Simulation summary

formula	symmetry	system	functional	remark	most positive stable net charge [e]	most negative stable charge state [e]
diamond cubic Si	Fd-3m	Al on Si's site next to Zn on Si's site	HSE06	shallow levels aren't counted	0	-1
magnesium oxide (MgO)	Fm-3m, no. 225	V_O–Al_Mg center	HSE06	shallow levels aren't counted	3	1
zinc-blende GaAs	F-43m	S on As's site next to Sn on Ga's site	HSE06	shallow levels aren't counted	2	0
wurtzite GaN	P63mc	C on Ga's site next to Mn on Ga's site	HSE06	shallow levels aren't counted	3	0